Calculated properties

Compound & Case & Theory & Remark & Result \\
\hline
the reaction Al(CH3)2* + RuF5* → Al(CH3)2F* + RuF4* on Al-terminated RuAl(100) & - & harmonic transition-state theory on RPBE//rev-vdW-DF2 & a lower minimum lies just before the saddle & log10 of the forward rate coefficient in s⁻¹ per surface site at 200 °C, for unit coverages of the reactants 9.2; log10 of the forward rate coefficient in s⁻¹ per surface site at 300 °C, for unit coverages of the reactants 9.9; log10 of the forward rate coefficient in s⁻¹ per surface site at 400 °C, for unit coverages of the reactants 10.4 \\
CH$_3$CH$_2$C(O)CHCHCHCH(ads) → CH$_3$CH$_2$C(O)CCHCHCH(ads) + H(ads) on the Co(0001) surface & - & harmonic transition-state theory on optB88-vdW//rev-vdW-DF2 & the same calculation in rev-vdW-DF2 missed its lab check on barriers & log10 of the forward rate coefficient in s⁻¹ at 200 °C 7.0; log10 of the forward rate coefficient in s⁻¹ at 300 °C 8.1; log10 of the forward rate coefficient in s⁻¹ at 400 °C 8.8; log10 of the site-normalized backward rate constant in s⁻¹ at unit coverages, 300 °C 6.5 \\
CCNH$_2$(a) → CCNH(a) + H(a) on NiSi(111)-Ni/Si & - & harmonic transition-state theory on optB88-vdW//rev-vdW-DF2 & the same calculation in rev-vdW-DF2 missed its lab check on barriers & log10 of the forward rate coefficient in s⁻¹ at 200 °C 3.5; log10 of the forward rate coefficient in s⁻¹ at 300 °C 5.1; log10 of the forward rate coefficient in s⁻¹ at 400 °C 6.3; log10 of the site-normalized backward rate constant in s⁻¹ at unit coverages, 300 °C 0.6 \\
CHCHCHCHCH(ads) → CHCHCHCHC(ads) + H(ads) on the Ru(10$\bar{1}$1) surface & - & harmonic transition-state theory on r2SCAN+rVV10//rev-vdW-DF2 & the same calculation in rev-vdW-DF2 missed its lab check on barriers & log10 of the forward rate coefficient in s⁻¹ at 200 °C 11.1; log10 of the forward rate coefficient in s⁻¹ at 300 °C 11.5; log10 of the forward rate coefficient in s⁻¹ at 400 °C 11.7; log10 of the site-normalized backward rate constant in s⁻¹ at unit coverages, 300 °C 4.2 \\
MoO$_2$(C$_2$H$_5$)F(ads) → MoO$_2$(C$_2$H$_4$)F(ads) + H(ads) on the Mo(110) surface & - & harmonic transition-state theory on optB88-vdW//rev-vdW-DF2 & the same calculation in rev-vdW-DF2 missed its lab check on barriers & log10 of the forward rate coefficient in s⁻¹ at 200 °C 7.7; log10 of the forward rate coefficient in s⁻¹ at 300 °C 8.6; log10 of the forward rate coefficient in s⁻¹ at 400 °C 9.2; log10 of the site-normalized backward rate constant in s⁻¹ at unit coverages, 300 °C 2.2 \\
the reaction SiH2SiH2* → 2 SiH2* on Si-terminated TaSi2(10-12) & - & harmonic transition-state theory on RPBE//rev-vdW-DF2 & an adsorbate has partly split & log10 of the forward rate coefficient in s⁻¹ at 200 °C 9.0; log10 of the forward rate coefficient in s⁻¹ at 300 °C 9.6; log10 of the forward rate coefficient in s⁻¹ at 400 °C 10.0 \\
the reaction CH3N(CH2)CH3* → CH3N(CH)CH3* + H* on Rh(111) & - & harmonic transition-state theory on r2SCAN+rVV10//rev-vdW-DF2 & the same calculation in rev-vdW-DF2 missed its lab check on barriers; the slab's lower magnetic state isn't used & log10 of the forward rate coefficient in s⁻¹ at 200 °C 10.3; log10 of the forward rate coefficient in s⁻¹ at 300 °C 10.7; log10 of the forward rate coefficient in s⁻¹ at 400 °C 11.0; log10 of the site-normalized backward rate constant in s⁻¹ at unit coverages, 300 °C 7.3 \\
elementary step CH$_2$CHCHCH* + * → CHCHCHCH* + H* on θ-CuAl$_2$(001) with Al termination & - & harmonic transition-state theory on optB88-vdW//rev-vdW-DF2 & the same calculation in rev-vdW-DF2 missed its lab check on barriers & log10 of the forward rate coefficient in s⁻¹ at 200 °C 0.8; log10 of the forward rate coefficient in s⁻¹ at 300 °C 3.0; log10 of the forward rate coefficient in s⁻¹ at 400 °C 4.5; log10 of the site-normalized backward rate constant in s⁻¹ at unit coverages, 300 °C 6.9 \\
elementary step Co(CH$_3$)Cl* → CoCl* + CH$_3$* on CoAl(110) with mixed Al/Co termination & - & harmonic transition-state theory on r2SCAN+rVV10//rev-vdW-DF2 & the same calculation in rev-vdW-DF2 missed its lab check on barriers; the energy of spin polarization is rev-vdW-DF2's; may be too high, as its change with spin is borrowed; the slab's lower magnetic state isn't used & log10 of the forward rate coefficient in s⁻¹ at 200 °C 10.2; log10 of the forward rate coefficient in s⁻¹ at 300 °C 10.8; log10 of the forward rate coefficient in s⁻¹ at 400 °C 11.3 \\
elementary step Mo(NH)I* → Mo(NH)* + I* on β-Mo$_2$N(001) (Mo/N termination) & - & harmonic transition-state theory on RPBE//rev-vdW-DF2 & the program warned about an electronic state & log10 of the forward rate coefficient in s⁻¹ at 200 °C 7.0; log10 of the forward rate coefficient in s⁻¹ at 300 °C 8.0; log10 of the forward rate coefficient in s⁻¹ at 400 °C 8.7; log10 of the site-normalized backward rate constant in s⁻¹ at unit coverages, 300 °C 11.7 \\
reaction CH3NH2* → CH3* + NH2* on Si/Ti-terminated C54-TiSi2(131) (axes a < b < c) & - & harmonic transition-state theory on optB88-vdW//rev-vdW-DF2 & the same calculation in rev-vdW-DF2 missed its lab check on barriers & log10 of the forward rate coefficient in s⁻¹ at 200 °C -6.2; log10 of the forward rate coefficient in s⁻¹ at 300 °C -3.0; log10 of the forward rate coefficient in s⁻¹ at 400 °C -0.7; log10 of the site-normalized backward rate constant in s⁻¹ at unit coverages, 300 °C -6.4; log10 of the reaction probability per gas-surface collision at 300 °C -5.3 \\
reaction Ni(CH3CH(CH2)CH3)Cl* → Ni(CH3C(CH2)CH3)Cl* + H* on Al/Ni-terminated NiAl(110) & - & harmonic transition-state theory on RPBE//rev-vdW-DF2 & the barrier may be too low, as DFT didn't follow the whole path & log10 of the forward rate coefficient in s⁻¹ at 200 °C 8.5; log10 of the forward rate coefficient in s⁻¹ at 300 °C 9.3; log10 of the forward rate coefficient in s⁻¹ at 400 °C 9.8; log10 of the site-normalized backward rate constant in s⁻¹ at unit coverages, 300 °C 5.6 \\
the reaction CH3NH2* → CH3* + NH2* on Si-terminated MnP-type RhSi(011) (axes b < a < c) & - & harmonic transition-state theory on rev-vdW-DF2 & this method missed its lab check on barriers & log10 of the forward rate coefficient in s⁻¹ at 200 °C -4.6; log10 of the forward rate coefficient in s⁻¹ at 300 °C -1.5; log10 of the forward rate coefficient in s⁻¹ at 400 °C 0.7; log10 of the site-normalized backward rate constant in s⁻¹ at unit coverages, 300 °C -9.4; log10 of the reaction probability per gas-surface collision at 300 °C -6.2 \\
NH$_3$_ads → NH$_2$_ads + H_ads on silicon-terminated tetragonal MoSi$_2$(112) & - & harmonic transition-state theory on optB88-vdW//rev-vdW-DF2 & the same calculation in rev-vdW-DF2 missed its lab check on barriers & log10 of the forward rate coefficient in s⁻¹ at 200 °C 5.0; log10 of the forward rate coefficient in s⁻¹ at 300 °C 6.3; log10 of the forward rate coefficient in s⁻¹ at 400 °C 7.2; log10 of the site-normalized backward rate constant in s⁻¹ at unit coverages, 300 °C -0.9; log10 of the reaction probability per gas-surface collision at 300 °C -2.0 \\
Ta(HI)(NH)I* → Ta(NH)I* + HI* on the N-terminated ε-TaN(10$\bar{1}$1) surface & - & harmonic transition-state theory on optB88-vdW//rev-vdW-DF2 & the same calculation in rev-vdW-DF2 missed its lab check on barriers & log10 of the forward rate coefficient in s⁻¹ at 200 °C 11.2; log10 of the forward rate coefficient in s⁻¹ at 300 °C 11.5; log10 of the forward rate coefficient in s⁻¹ at 400 °C 11.6; log10 of the site-normalized backward rate constant in s⁻¹ at unit coverages, 300 °C 9.4 \\
the reaction AlCpCl2* → AlCpCl* + Cl* on Al/Rh-terminated RhAl(110) & - & harmonic transition-state theory on r2SCAN+rVV10//rev-vdW-DF2 & the same calculation in rev-vdW-DF2 missed its lab check on barriers & log10 of the forward rate coefficient in s⁻¹ at 200 °C 10.1; log10 of the forward rate coefficient in s⁻¹ at 300 °C 10.5; log10 of the forward rate coefficient in s⁻¹ at 400 °C 10.8; log10 of the site-normalized backward rate constant in s⁻¹ at unit coverages, 300 °C 9.2; log10 of the reaction probability per gas-surface collision at 300 °C 0.0 \\
the reaction CHC* → C2* + H* on Ru/Si-terminated CsCl-type RuSi(110) & - & harmonic transition-state theory on r2SCAN+rVV10//rev-vdW-DF2 & the same calculation in rev-vdW-DF2 missed its lab check on barriers; the surface itself rearranges & log10 of the forward rate coefficient in s⁻¹ at 200 °C -4.2; log10 of the forward rate coefficient in s⁻¹ at 300 °C -1.2; log10 of the forward rate coefficient in s⁻¹ at 400 °C 0.9; log10 of the site-normalized backward rate constant in s⁻¹ at unit coverages, 300 °C 6.1 \\
reaction Ti(CH3CH(CH3)O)4* → Ti(CH3CH(CH3)O)3(CH3C(CH3)O)* + H* on Al-terminated Al3Ti(110) precovered with 5.9 CH3 per nm² & slab cell with a surface area of 1.87 nm² & harmonic transition-state theory on r2SCAN+rVV10//rev-vdW-DF2 & the same calculation in rev-vdW-DF2 missed its lab check on clean surfaces' barriers; an adsorbed state may be short-lived; the barrier may be too low, as DFT didn't follow the whole path; may be too fast, as any rise to the separated fragments isn't counted & log10 of the forward rate coefficient in s⁻¹ at 200 °C -5.5; log10 of the forward rate coefficient in s⁻¹ at 300 °C -3.2; log10 of the forward rate coefficient in s⁻¹ at 400 °C -1.7 \\
the reaction N2H4* → NH2NH* + H* on Ir(111) precovered with 13.6 F per nm² & 1.03 nm² cell & harmonic transition-state theory on r2SCAN+rVV10//rev-vdW-DF2 & the same calculation in rev-vdW-DF2 missed its lab check on clean surfaces' barriers & log10 of the forward rate coefficient in s⁻¹ at 200 °C -11.3; log10 of the forward rate coefficient in s⁻¹ at 300 °C -7.0; log10 of the forward rate coefficient in s⁻¹ at 400 °C -3.9; log10 of the site-normalized backward rate constant in s⁻¹ at unit coverages, 300 °C 2.6 \\
the reaction SiClCH2CHCH2* → CH2CHCH2* + SiCl* on Si-terminated PtSi(011) (axes b < a < c) & - & harmonic transition-state theory on RPBE//rev-vdW-DF2 & the barrier may be far too high, as the path may not begin at the reactant's lowest pose & log10 of the forward rate coefficient in s⁻¹ at 200 °C 7.8; log10 of the forward rate coefficient in s⁻¹ at 300 °C 9.0; log10 of the forward rate coefficient in s⁻¹ at 400 °C 9.7; log10 of the site-normalized backward rate constant in s⁻¹ at unit coverages, 300 °C 10.6 \\
fragmentation of adsorbed SiH$_3$SiHSiH$_3$ into SiH$_3$SiH and SiH$_3$ adspecies on Si-terminated Mo$_3$Si(110) & - & harmonic transition-state theory on RPBE//rev-vdW-DF2 & an adsorbate has partly split & log10 of the forward rate coefficient in s⁻¹ at 200 °C 8.5; log10 of the forward rate coefficient in s⁻¹ at 300 °C 9.3; log10 of the forward rate coefficient in s⁻¹ at 400 °C 9.8; log10 of the site-normalized backward rate constant in s⁻¹ at unit coverages, 300 °C 4.9 \\
HCOO(ads) → CO$_2$(ads) + H(ads) on the Ni(111) surface & - & harmonic transition-state theory on RPBE//rev-vdW-DF2 & - & log10 of the forward rate coefficient in s⁻¹ at 200 °C 2.4; log10 of the forward rate coefficient in s⁻¹ at 300 °C 4.3; log10 of the forward rate coefficient in s⁻¹ at 400 °C 5.7; log10 of the site-normalized backward rate constant in s⁻¹ at unit coverages, 300 °C -0.9 \\
reaction Co(Me-amd)2* → Co(CH3NC(CH3)NCH2)(Me-amd)* + H* on Co/Si-terminated CoSi(100) precovered with 6.4 Cl per nm² & 1.56 nm² cell, Me-amd: N,N'-dimethylacetamidinate & harmonic transition-state theory on RPBE//rev-vdW-DF2 & may be too fast, as any rise to the separated fragments isn't counted; the reactant is unbound in this method, so this means little & log10 of the forward rate coefficient in s⁻¹ at 200 °C 5.2; log10 of the forward rate coefficient in s⁻¹ at 300 °C 6.6; log10 of the forward rate coefficient in s⁻¹ at 400 °C 7.7 \\
the reaction W((CH3)3CN)2(N(CH3)2)* → W((CH3)3CN)(N(CH3)2)* + (CH3)3CN* on Si-terminated tetragonal WSi2(112) & - & harmonic transition-state theory on rev-vdW-DF2 & this method missed its lab check on barriers & log10 of the forward rate coefficient in s⁻¹ at 200 °C 1.5; log10 of the forward rate coefficient in s⁻¹ at 300 °C 3.6; log10 of the forward rate coefficient in s⁻¹ at 400 °C 5.1; log10 of the site-normalized backward rate constant in s⁻¹ at unit coverages, 300 °C -2.8 \\
CH$_3$CHCHC(ads) → CH$_2$CHCHC(ads) + H(ads) on TiSi(210) (Si termination, b < c < a setting) & - & harmonic transition-state theory on optB88-vdW//rev-vdW-DF2 & the same calculation in rev-vdW-DF2 missed its lab check on barriers & log10 of the forward rate coefficient in s⁻¹ at 200 °C 3.1; log10 of the forward rate coefficient in s⁻¹ at 300 °C 4.7; log10 of the forward rate coefficient in s⁻¹ at 400 °C 5.9; log10 of the site-normalized backward rate constant in s⁻¹ at unit coverages, 300 °C 8.1 \\
surface step NbF$_5$* + Si* ⟶ NbF$_4$* + SiF* on NbSi$_2$(10$\bar{1}$2) terminated by Si & - & harmonic transition-state theory on r2SCAN+rVV10//rev-vdW-DF2 & the same calculation in rev-vdW-DF2 missed its lab check on barriers & log10 of the forward rate coefficient in s⁻¹ per surface site at 200 °C, for unit coverages of the reactants 4.2; log10 of the forward rate coefficient in s⁻¹ per surface site at 300 °C, for unit coverages of the reactants 5.7; log10 of the forward rate coefficient in s⁻¹ per surface site at 400 °C, for unit coverages of the reactants 6.8; log10 of the site-normalized backward rate constant in s⁻¹ at unit coverages, 300 °C -3.6 \\
dissociation of Al(N(CH$_3$)$_2$)I2* into AlI$_2$* and N(CH$_3$)$_2$* on Al-terminated γ-TiAl(110) & - & harmonic transition-state theory on optB88-vdW//rev-vdW-DF2 & the same calculation in rev-vdW-DF2 missed its lab check on barriers & log10 of the forward rate coefficient in s⁻¹ at 200 °C 5.4; log10 of the forward rate coefficient in s⁻¹ at 300 °C 6.8; log10 of the forward rate coefficient in s⁻¹ at 400 °C 7.8; log10 of the site-normalized backward rate constant in s⁻¹ at unit coverages, 300 °C 8.6; log10 of the reaction probability per gas-surface collision at 300 °C 0.0 \\
fragmentation of adsorbed Ni(CO)$_2$ into Ni(CO) and CO adspecies on Si-terminated NiSi$_2$(111) & - & harmonic transition-state theory on r2SCAN+rVV10//rev-vdW-DF2 & the same calculation in rev-vdW-DF2 missed its lab check on barriers & log10 of the forward rate coefficient in s⁻¹ at 200 °C 5.4; log10 of the forward rate coefficient in s⁻¹ at 300 °C 6.6; log10 of the forward rate coefficient in s⁻¹ at 400 °C 7.4; log10 of the site-normalized backward rate constant in s⁻¹ at unit coverages, 300 °C 9.6 \\
fragmentation of adsorbed SiH$_3$SiH$_2$SiH$_2$ into SiH$_3$SiH$_2$ and SiH$_2$ adspecies on Si-terminated CoSi$_2$(111) & - & harmonic transition-state theory on r2SCAN+rVV10//rev-vdW-DF2 & the same calculation in rev-vdW-DF2 missed its lab check on barriers; a pose with a barely broken bond is lower & log10 of the forward rate coefficient in s⁻¹ at 200 °C 10.7; log10 of the forward rate coefficient in s⁻¹ at 300 °C 11.0; log10 of the forward rate coefficient in s⁻¹ at 400 °C 11.2 \\
elementary step CHNH* → CH* + NH* on IrAl(110) with mixed Al/Ir termination & - & harmonic transition-state theory on rev-vdW-DF2 & this method missed its lab check on barriers & log10 of the forward rate coefficient in s⁻¹ at 200 °C 0.1; log10 of the forward rate coefficient in s⁻¹ at 300 °C 2.3; log10 of the forward rate coefficient in s⁻¹ at 400 °C 4.0; log10 of the site-normalized backward rate constant in s⁻¹ at unit coverages, 300 °C 3.6 \\
surface reaction CH$_3$N(CH$_3$)CH$_2$C(CH$_3$)O(ads) + O(ads) → CH$_3$N(CH$_3$)CH$_2$C(CH$_2$)O(ads) + OH(ads) on Cu(111) & - & harmonic transition-state theory on optB88-vdW//rev-vdW-DF2 & the same calculation in rev-vdW-DF2 missed its lab check on barriers; a lower minimum lies just before the saddle & log10 of the forward rate coefficient in s⁻¹ per surface site at 200 °C, for unit coverages of the reactants 10.9; log10 of the forward rate coefficient in s⁻¹ per surface site at 300 °C, for unit coverages of the reactants 11.0; log10 of the forward rate coefficient in s⁻¹ per surface site at 400 °C, for unit coverages of the reactants 11.1 \\
CH$_3$CHCH(a) → CH$_2$CHCH(a) + H(a) on HfN(100)-Hf/N & - & harmonic transition-state theory on r2SCAN+rVV10//rev-vdW-DF2 & the same calculation in rev-vdW-DF2 missed its lab check on barriers; the program warned about an electronic state & log10 of the forward rate coefficient in s⁻¹ at 200 °C 1.8; log10 of the forward rate coefficient in s⁻¹ at 300 °C 3.5; log10 of the forward rate coefficient in s⁻¹ at 400 °C 4.7; log10 of the site-normalized backward rate constant in s⁻¹ at unit coverages, 300 °C -0.9 \\